Simulation summary

With PBEsol+DMFT, we obtain for the (001) face of Fe₈Sn [No. 139] (film 5.3 angstroms in thickness) a calculated bandgap of 0.00 eV. Calculations on Y substituting for Sr in SrCaAg2 [P4/mmm] (1 in 8) with HSE06 yield an energy of substitution of 0.06 eV. With r2SCAN, we obtain for a neutral Sn antisite on the Pt site (SnPt) (12-fold site) in AlPt₅Sn [No. 123] (cell size N_atoms = 28) a mean outward NN displacement Δr around the defect of 0.027 Å and a maximum host-atom displacement Δr_max of 0.163 Å. Calculations on the (112̄0) face of InLaPdPt [No. 187] (film 6.9 angstroms in thickness) with optB88-vdW (remark: doubtful: it includes the strain energy of another functional's geometry) yield a specific surface energy of 1.19 J m⁻². With rev-vdW-DF2, we obtain for Mo₃S₂Se₆V [No. 6] a calculated bandgap of 0.00 eV. With PBEsol, we obtain for La₄Si₄TiZr₃ [No. 121] a mean atomic volume of 23.4 Å³/atom. Calculations on an As atom occupying a P lattice site (AsP) (site 1 of 2) in Ba₃In₂P₄ [No. 15] (site fraction 1/16) with HSE06 yield an energy of substitution of -0.21 eV. With optPBE-vdW, we obtain for a neutral In antisite on the Pd site (InPd) in InNi₂PdSb [No. 156] (vs. pure elements, 30 atoms/cell) (remark: doubtful: it includes the strain energy of another functional's geometry) a formation energy of 0.87 eV. With LDA, we obtain for a (101) surface slab of tantalum diarsenide (~10 Å thick) a workfunction of 4.97 eV. With PBEsol, we obtain for Al₅P₄Sb [No. 12] a cell length a of 6.228 Å, a b-axis lattice constant of 3.599 Å, a c of 15.66 Å, a density ρ of 3.633 g/cm3, an avg. NN distance rNN of 2.514 Å and an average nearest-neighbor distance around P (CN = 6) of 2.517 Å. Calculations on the (100) surface of WTaAs3 [C2/m] (11.0 Å film) with vdW-DF3-opt1 yield a density of states within about 0.2 eV of the Fermi energy of 0.576 states/eV per atom. Calculations on C₂Nb₃P₂Ti [No. 156] with MACE-MPA-0 (machine-learned potential) yield a mean atomic volume of 13.4 Å³/atom. Calculations on Sr2IrAuIn4 [Pm] with LDA yield a density of states within about 0.4 eV of the Fermi energy of 0.478 states/eV per atom. Calculations on Au8SiGeO8 [P-4] with PBEsol yield a longitudinal wave velocity of the polycrystalline aggregate of 3.012 km/s and a transverse wave speed cT in a polycrystalline solid of 0.896 km/s. Calculations on K substituting for Ba in Ba2CePtO6 [Fm-3m] (1 in 6) with PBEsol yield an energy of substitution of 3.47 eV. Calculations on H₆MnNa₂ [No. 225] with mTASK yield a largest on-site spin moment of 3.430 μB. With PET-MAD-S 1.6 (machine-learned potential), we obtain for Al₂AuCa [No. 63] a mean atomic volume of 20.1 Å³/atom. With HSE06, we obtain for a neutral Cu-on-Pt antisite in Pt2NiAgCu8 [P2/m] (24-atom cell, from the pure elements) (remark: doubtful: it includes the strain energy of another functional's geometry) a formation energy of 0.40 eV. Calculations on a neutral Fe vacancy (VFe) in B₄FeNb [No. 191] (vs. pure elements, 24 atoms/cell) with r²SCAN+rVV10 yield a formation energy of -0.58 eV. With v2-sregTM, we obtain for the (001) face of STeW [No. 216] (film 10.2 angstroms in thickness) a calculated bandgap of 0.00 eV. With PET-OMAD-S (machine-learned potential), we obtain for the (101̄0) face of Ti₅Zr [No. 189] (film 17.7 angstroms in thickness) a specific surface energy of 2.07 J m⁻². Calculations on a P atom occupying a S lattice site (PS) (site 1 of 2) in Pb₇S₃Se₄ [No. 12] (site fraction 1/9) with HSE06 (remark: doubtful: it includes the strain energy of another functional's geometry) yield an energy of substitution of 1.99 eV. Calculations on BiCsLiTl [No. 160] with r2SCAN yield a cell length a of 4.932 Å and a c of 21.55 Å. Calculations on FeIrRhSc [No. 216] with r2SCAN yield a density of states within about 0.2 eV of the Fermi energy of 0.476 states/eV per atom, a Fermi velocity averaged over the Fermi surface of 2.999 10⁵ m/s, a spin polarisation of the electronic states near the Fermi level of -53.12 %, a G_VRH of 79.28 GPa, a Hill-averaged Young's modulus of 208.6 GPa and an elastic tensor component C11 of 274.3 GPa.